The H–B complex (H_i–B_Mg) in MgO [Fm-3m] (charge +1, spin 1/2, about Cs symmetry, nucleus: Mg with 6 O at 2.03 to 2.12 Å and 1 B at 2.52 Å, 2.52 Å from the atom with the most spin, mean of 2 alike) was studied in r²SCAN on HSE06 geometries (remark: this charge is never the stable one; the isotropic part lacks core polarization), where its ²⁵Mg Fermi contact term a_iso equals -1.75 MHz and its anisotropic ²⁵Mg hyperfine coupling constant b (A∥ = a + 2b) equals -0.14 MHz.